Relaxed structures from a DFT study of Mo(CO)6 adsorbed on 4H-SiC(0001), with one H on each top Si atom

They can include metastable forms and reference structures, such as a clean host or a free molecule. Learned potentials proposed many of the starting structures, and made any amorphous part.

A slab (C54H24MoO6Si48), relaxed in r2SCAN+rVV10 with the first 36 atoms held:
133
Lattice="10.6518 0 0 -5.3259 9.2248 0 0 0 32" pbc="T T F"
H 0 0 5
H 5.326 0 5
H 2.663 1.537 5
H 7.989 1.537 5
H 0 3.075 5
H 5.326 3.075 5
H -2.663 4.612 5
H 2.663 4.612 5
H 0 6.15 5
H 5.326 6.15 5
H -2.663 7.687 5
H 2.663 7.687 5
C 0 0 6.098
C 5.326 0 6.098
C 2.663 1.537 6.098
C 7.989 1.537 6.098
C 0 3.075 6.098
C 5.326 3.075 6.098
C -2.663 4.612 6.098
C 2.663 4.612 6.098
C 0 6.15 6.098
C 5.326 6.15 6.098
C -2.663 7.687 6.098
C 2.663 7.687 6.098
Si 3.551 0 6.729
Si 8.877 0 6.729
Si 0.888 1.537 6.729
Si 6.213 1.537 6.729
Si -1.775 3.075 6.729
Si 3.551 3.075 6.729
Si 0.888 4.612 6.729
Si 6.213 4.612 6.729
Si -1.775 6.15 6.729
Si 3.551 6.15 6.729
Si -4.438 7.687 6.729
Si 0.888 7.687 6.729
C 3.551 0 8.616
C 8.877 0 8.617
C 0.888 1.537 8.617
C 6.214 1.537 8.617
C -1.775 3.075 8.616
C 3.551 3.075 8.617
C 0.888 4.612 8.617
C 6.214 4.612 8.617
C -1.775 6.15 8.617
C 3.551 6.15 8.616
C -4.438 7.687 8.617
C 0.888 7.687 8.617
Si 0 0 9.246
Si 5.326 0 9.246
Si 2.663 1.537 9.245
Si 7.989 1.537 9.245
Si 0 3.075 9.246
Si 5.326 3.075 9.246
Si -2.663 4.612 9.246
Si 2.663 4.612 9.246
Si 0 6.15 9.246
Si 5.326 6.15 9.245
Si -2.663 7.687 9.246
Si 2.663 7.687 9.246
C 0 0 11.129
C 5.326 0 11.129
C 2.663 1.537 11.128
C 7.989 1.538 11.128
C 0 3.075 11.129
C 5.326 3.075 11.129
C -2.663 4.612 11.129
C 2.663 4.612 11.129
C 0 6.15 11.13
C 5.326 6.15 11.128
C -2.663 7.687 11.129
C 2.663 7.687 11.129
Si 1.776 0 11.764
Si 7.102 0 11.762
Si -0.887 1.537 11.764
Si 4.438 1.537 11.764
Si 1.776 3.074 11.762
Si 7.101 3.075 11.764
Si -0.888 4.612 11.764
Si 4.439 4.612 11.764
Si -3.551 6.15 11.762
Si 1.776 6.15 11.764
Si -0.887 7.687 11.764
Si 4.438 7.687 11.764
C 1.775 -0.001 13.656
C 7.102 0.001 13.653
C -0.887 1.537 13.656
C 4.439 1.537 13.656
C 1.776 3.074 13.652
C 7.101 3.075 13.656
C -0.888 4.612 13.658
C 4.438 4.612 13.656
C 1.775 6.149 13.658
C 7.1 6.15 13.652
C -0.887 7.687 13.658
C 4.438 7.687 13.656
Si 0 0 14.273
Si 5.328 0 14.271
Si 2.663 1.537 14.273
Si 7.989 1.537 14.273
Si 0.002 3.074 14.271
Si 5.326 3.075 14.273
Si -2.665 4.613 14.271
Si 2.663 4.61 14.271
Si 0 6.149 14.272
Si 5.326 6.149 14.273
Si -2.665 7.686 14.271
Si 2.663 7.689 14.272
H 0 0 15.764
H 5.337 0.002 15.761
H 2.662 1.538 15.764
H 7.988 1.536 15.764
H 0.011 3.072 15.761
H 5.326 3.075 15.764
H 2.66 4.601 15.76
H 7.981 4.62 15.76
H 0 6.149 15.767
H 5.327 6.149 15.764
H -2.67 7.679 15.761
H 2.66 7.697 15.761
O -1.368 3.846 18.106
O 2.649 6.121 18.097
O -1.324 8.465 18.108
C -0.877 4.678 18.714
C 1.685 6.128 18.708
C -0.849 7.623 18.716
Mo -0.011 6.142 19.869
C 0.816 4.682 21.053
C -1.684 6.157 21.061
C 0.844 7.583 21.056
O 1.276 3.871 21.711
O -2.613 6.165 21.723
O 1.32 8.383 21.715

A slab (C54H24MoO6Si48), relaxed in r2SCAN+rVV10 with the first 36 atoms held:
133
Lattice="10.6518 0 0 -5.3259 9.2248 0 0 0 32" pbc="T T F"
H 0 0 5
H 5.326 0 5
H 2.663 1.537 5
H 7.989 1.537 5
H 0 3.075 5
H 5.326 3.075 5
H -2.663 4.612 5
H 2.663 4.612 5
H 0 6.15 5
H 5.326 6.15 5
H -2.663 7.687 5
H 2.663 7.687 5
C 0 0 6.098
C 5.326 0 6.098
C 2.663 1.537 6.098
C 7.989 1.537 6.098
C 0 3.075 6.098
C 5.326 3.075 6.098
C -2.663 4.612 6.098
C 2.663 4.612 6.098
C 0 6.15 6.098
C 5.326 6.15 6.098
C -2.663 7.687 6.098
C 2.663 7.687 6.098
Si 3.551 0 6.729
Si 8.877 0 6.729
Si 0.888 1.537 6.729
Si 6.213 1.537 6.729
Si -1.775 3.075 6.729
Si 3.551 3.075 6.729
Si 0.888 4.612 6.729
Si 6.213 4.612 6.729
Si -1.775 6.15 6.729
Si 3.551 6.15 6.729
Si -4.438 7.687 6.729
Si 0.888 7.687 6.729
C 3.551 0 8.618
C 8.877 0 8.617
C 0.888 1.538 8.617
C 6.214 1.537 8.617
C -1.775 3.075 8.617
C 3.551 3.075 8.617
C 0.888 4.613 8.617
C 6.214 4.612 8.617
C -1.775 6.15 8.618
C 3.551 6.15 8.617
C -4.438 7.687 8.617
C 0.888 7.687 8.618
Si 0.001 0 9.246
Si 5.326 0 9.247
Si 2.663 1.537 9.247
Si 7.989 1.537 9.246
Si 0 3.075 9.246
Si 5.326 3.075 9.247
Si -2.662 4.613 9.247
Si 2.664 4.613 9.246
Si 0 6.15 9.247
Si 5.326 6.15 9.247
Si -2.663 7.688 9.247
Si 2.663 7.688 9.247
C 0.001 0 11.13
C 5.327 0 11.131
C 2.664 1.537 11.131
C 7.989 1.538 11.13
C 0.001 3.076 11.13
C 5.326 3.075 11.13
C -2.662 4.613 11.13
C 2.664 4.613 11.13
C 5.327 6.15 11.13
C 0 6.15 11.131
C -2.662 7.688 11.131
C 2.663 7.688 11.131
Si 1.776 0 11.766
Si 7.102 0 11.766
Si -0.887 1.538 11.762
Si 4.439 1.538 11.765
Si 1.776 3.075 11.764
Si 7.102 3.075 11.764
Si -0.887 4.613 11.766
Si 4.439 4.613 11.765
Si -3.55 6.15 11.766
Si 1.776 6.15 11.766
Si -0.887 7.688 11.767
Si 4.439 7.687 11.764
C 1.775 0.001 13.661
C 7.103 0.001 13.661
C -0.887 1.538 13.653
C 4.439 1.538 13.658
C 1.777 3.076 13.655
C 7.101 3.076 13.655
C -0.887 4.612 13.66
C 4.439 4.613 13.659
C -3.55 6.151 13.658
C 1.776 6.15 13.658
C -0.887 7.688 13.659
C 4.439 7.687 13.656
Si 5.327 0.001 14.278
Si 10.65 0.001 14.271
Si 2.664 1.539 14.275
Si 7.991 1.541 14.271
Si 0.002 3.073 14.271
Si 5.327 3.075 14.274
Si -2.663 4.612 14.275
Si 2.663 4.613 14.274
Si 0.001 6.15 14.278
Si 5.327 6.151 14.274
Si -2.662 7.688 14.278
Si 2.665 7.687 14.275
H 5.325 0.002 15.768
H 10.636 0.004 15.763
H 2.666 1.547 15.764
H 8.001 1.555 15.761
H 0.008 3.059 15.762
H 5.33 3.074 15.765
H 2.66 4.611 15.765
H 7.983 4.61 15.765
H 0.003 6.151 15.768
H 5.327 6.154 15.765
H -2.663 7.686 15.768
H 2.669 7.682 15.765
O 7.611 0.084 18.126
O 1.573 0.436 18.149
O -1.03 4.262 18.143
C 8.409 0.632 18.732
C 0.697 0.857 18.749
C -0.963 3.294 18.745
Mo -0.844 1.592 19.894
C 8.292 2.315 21.075
C 0.529 2.532 21.097
C 4.601 9.146 21.081
O 7.451 2.716 21.734
O 4.668 8.219 21.743
O 1.291 3.053 21.768

A slab (C54H24MoO6Si48), relaxed in r2SCAN+rVV10 with the first 36 atoms held:
133
Lattice="10.6518 0 0 -5.3259 9.2248 0 0 0 32" pbc="T T F"
H 0 0 5
H 5.326 0 5
H 2.663 1.537 5
H 7.989 1.537 5
H 0 3.075 5
H 5.326 3.075 5
H -2.663 4.612 5
H 2.663 4.612 5
H 0 6.15 5
H 5.326 6.15 5
H -2.663 7.687 5
H 2.663 7.687 5
C 0 0 6.098
C 5.326 0 6.098
C 2.663 1.537 6.098
C 7.989 1.537 6.098
C 0 3.075 6.098
C 5.326 3.075 6.098
C -2.663 4.612 6.098
C 2.663 4.612 6.098
C 0 6.15 6.098
C 5.326 6.15 6.098
C -2.663 7.687 6.098
C 2.663 7.687 6.098
Si 3.551 0 6.729
Si 8.877 0 6.729
Si 0.888 1.537 6.729
Si 6.213 1.537 6.729
Si -1.775 3.075 6.729
Si 3.551 3.075 6.729
Si 0.888 4.612 6.729
Si 6.213 4.612 6.729
Si -1.775 6.15 6.729
Si 3.551 6.15 6.729
Si -4.438 7.687 6.729
Si 0.888 7.687 6.729
C 3.551 0 8.617
C 8.877 0 8.617
C 0.888 1.537 8.617
C 6.214 1.537 8.617
C -1.775 3.075 8.617
C 3.551 3.075 8.617
C 0.888 4.612 8.617
C 6.214 4.612 8.617
C -1.775 6.15 8.617
C 3.551 6.15 8.617
C -4.438 7.687 8.617
C 0.888 7.687 8.617
Si 0 0 9.246
Si 5.326 0 9.246
Si 2.663 1.538 9.246
Si 7.989 1.537 9.246
Si 0 3.075 9.246
Si 5.326 3.075 9.246
Si -2.663 4.612 9.246
Si 2.663 4.612 9.246
Si 0 6.15 9.246
Si 5.326 6.15 9.246
Si -2.663 7.687 9.246
Si 2.663 7.687 9.246
C 0 0 11.13
C 5.326 0 11.13
C 2.663 1.538 11.13
C 7.989 1.537 11.129
C 0 3.075 11.13
C 5.326 3.075 11.13
C -2.663 4.612 11.13
C 2.663 4.612 11.13
C 0 6.15 11.13
C 5.326 6.15 11.13
C -2.663 7.687 11.129
C 2.663 7.687 11.13
Si 1.776 0 11.764
Si 7.102 0 11.764
Si -0.888 1.538 11.764
Si 4.438 1.537 11.765
Si 1.775 3.075 11.764
Si 7.101 3.075 11.764
Si -0.888 4.612 11.765
Si 4.438 4.612 11.765
Si 1.776 6.15 11.765
Si -3.55 6.15 11.764
Si -0.888 7.687 11.764
Si 4.438 7.687 11.765
C 1.776 0 13.656
C 7.102 0 13.656
C -0.888 1.538 13.656
C 4.438 1.537 13.659
C 1.775 3.075 13.657
C 7.101 3.074 13.656
C -0.888 4.613 13.659
C 4.438 4.612 13.657
C -3.55 6.15 13.656
C 1.776 6.15 13.657
C -0.888 7.687 13.657
C 4.439 7.687 13.659
Si 0 0.002 14.273
Si 2.662 1.538 14.273
Si 7.989 1.537 14.274
Si 0 3.075 14.275
Si 5.326 3.075 14.275
Si 2.663 4.612 14.274
Si 7.988 4.612 14.273
Si 5.326 6.149 14.273
Si 0.001 6.151 14.274
Si -2.663 7.687 14.271
Si 2.663 7.687 14.276
Si 0.001 9.224 14.273
H 0.004 0.009 15.762
H 2.654 1.538 15.763
H 7.989 1.537 15.764
H 0 3.074 15.766
H 5.326 3.075 15.766
H 2.663 4.612 15.765
H 7.979 4.612 15.762
H 5.33 6.143 15.763
H 0.004 6.157 15.764
H -2.664 7.688 15.767
H 2.662 7.688 15.766
H 0.006 9.217 15.762
O 4.012 0.763 18.098
O -1.386 5.37 18.128
O 5.284 7.731 18.088
C -1.868 6.216 18.722
C -4.4 7.728 18.694
C -1.818 9.16 18.702
Mo -2.706 7.711 19.858
C -3.59 6.291 21.05
C -3.521 9.193 21.024
C -1.042 7.682 21.061
O 1.354 0.793 21.671
O 6.567 5.504 21.712
O -0.118 7.662 21.73

A slab (C54H24MoO6Si48), relaxed in r2SCAN+rVV10 with the first 36 atoms held:
133
Lattice="10.6518 0 0 -5.3259 9.2248 0 0 0 32" pbc="T T F"
H 0 0 5
H 5.326 0 5
H 2.663 1.537 5
H 7.989 1.537 5
H 0 3.075 5
H 5.326 3.075 5
H -2.663 4.612 5
H 2.663 4.612 5
H 0 6.15 5
H 5.326 6.15 5
H -2.663 7.687 5
H 2.663 7.687 5
C 0 0 6.098
C 5.326 0 6.098
C 2.663 1.537 6.098
C 7.989 1.537 6.098
C 0 3.075 6.098
C 5.326 3.075 6.098
C -2.663 4.612 6.098
C 2.663 4.612 6.098
C 0 6.15 6.098
C 5.326 6.15 6.098
C -2.663 7.687 6.098
C 2.663 7.687 6.098
Si 3.551 0 6.729
Si 8.877 0 6.729
Si 0.888 1.537 6.729
Si 6.213 1.537 6.729
Si -1.775 3.075 6.729
Si 3.551 3.075 6.729
Si 0.888 4.612 6.729
Si 6.213 4.612 6.729
Si -1.775 6.15 6.729
Si 3.551 6.15 6.729
Si -4.438 7.687 6.729
Si 0.888 7.687 6.729
C 3.551 0 8.617
C 8.877 0 8.617
C 0.888 1.537 8.617
C 6.214 1.537 8.617
C -1.775 3.075 8.617
C 3.551 3.075 8.617
C 0.888 4.612 8.617
C 6.214 4.612 8.617
C -1.775 6.15 8.617
C 3.551 6.15 8.617
C -4.438 7.687 8.617
C 0.888 7.687 8.617
Si 0 0 9.247
Si 5.327 -0.001 9.246
Si 2.663 1.537 9.246
Si 7.989 1.537 9.247
Si 0 3.075 9.246
Si 5.326 3.075 9.246
Si -2.663 4.612 9.246
Si 2.663 4.612 9.246
Si 0 6.149 9.246
Si 5.326 6.15 9.246
Si -2.663 7.687 9.246
Si 2.663 7.687 9.247
C 0 0 11.131
C 5.327 -0.001 11.13
C 2.664 1.537 11.13
C 7.989 1.537 11.131
C 0 3.074 11.13
C 5.327 3.075 11.13
C -2.663 4.612 11.13
C 2.663 4.612 11.13
C 0.001 6.149 11.13
C 5.326 6.15 11.13
C -2.663 7.687 11.13
C 2.663 7.687 11.131
Si 1.776 -0.001 11.765
Si 7.102 -0.001 11.766
Si -0.887 1.537 11.766
Si 4.439 1.537 11.763
Si 1.775 3.074 11.763
Si 7.102 3.075 11.765
Si -0.887 4.612 11.765
Si 4.439 4.612 11.764
Si -3.55 6.149 11.764
Si 1.776 6.149 11.765
Si -0.887 7.687 11.764
Si 4.439 7.687 11.766
C 1.776 0 13.658
C -0.887 1.537 13.658
C 4.44 1.537 13.655
C 1.776 3.073 13.655
C 7.101 3.075 13.658
C -0.887 4.612 13.657
C 4.438 4.613 13.656
C -3.55 6.149 13.656
C 1.776 6.149 13.658
C -0.887 7.686 13.657
C 4.439 7.687 13.658
C 1.776 9.224 13.658
Si 0.001 0 14.277
Si 2.666 1.537 14.27
Si 7.989 1.537 14.277
Si 0 3.074 14.274
Si 5.325 3.076 14.271
Si -2.663 4.612 14.274
Si 2.662 4.61 14.271
Si 0 6.149 14.274
Si 5.327 6.15 14.274
Si -2.662 7.687 14.274
Si 2.664 7.686 14.277
Si 0.001 9.224 14.274
H 0.002 0 15.767
H 2.678 1.539 15.76
H 7.989 1.538 15.767
H 0.002 3.078 15.764
H 5.318 3.083 15.762
H -2.663 4.612 15.765
H 2.657 4.598 15.761
H 0 6.149 15.765
H 5.333 6.148 15.763
H -2.662 7.687 15.764
H 2.663 7.685 15.767
H -0.004 9.221 15.763
O 5.82 1.523 18.134
O 1.196 1.853 18.128
O 3.805 5.688 18.103
C 5.015 2.069 18.731
C 2.069 2.281 18.726
C 3.731 4.724 18.71
Mo 3.602 3.033 19.872
C 3.479 1.373 21.075
C 5.104 3.772 21.061
C 2.212 3.982 21.05
O 3.412 0.453 21.746
O 5.937 4.183 21.724
O 1.441 4.509 21.706
